Within HSE06 ΔSCF on r2SCAN+rVV10 geometries, a Si atom (in SiH3; bonded to 3 H, and to Cl of the surface) of reacted Si2H6 (split into ClH3Si (with Cl from the slab, with no bond to the surface) and SiH3 (on Si)) on Si(100)-(2×1), with one Cl on each dimer atom (coverage 0.85 per nm²) (remark: its lab check passed, but had no case like this; other products may be lower) is found to have a core-level Si 2p3/2 binding energy (from the vacuum level of the adsorbate-free surface, calibrated to one measured line) of 106.83 eV and a core-level Si 2p3/2 binding-energy shift (relative to the substrate's own line) of 1.76 eV.
A Si atom (in a molecule with no bond to the surface; bonded to 2 H and 2 N) of intact adsorbed SiH2(NHtBu)2 on α-cristobalite SiO2(101) with 4.9 Q³ silanols/nm² (coverage 0.61 × 10¹⁴ cm⁻²) was studied in r2SCAN ΔSCF on r2SCAN+rVV10 geometries (remark: its lab check passed, but had no case like this), where its core-level Si 2p3/2 binding energy (from the vacuum level of the adsorbate-free surface, calibrated to one measured line) equals 106.86 eV, its core-level Si 2p3/2 binding-energy shift (relative to the substrate's own line) equals -1.78 eV, its initial-state part of the Si 2p3/2 shift (relative to the substrate's own line) equals -1.38 eV and its final-state (screening) part of the Si 2p3/2 shift (relative to the substrate's own line) equals -0.40 eV.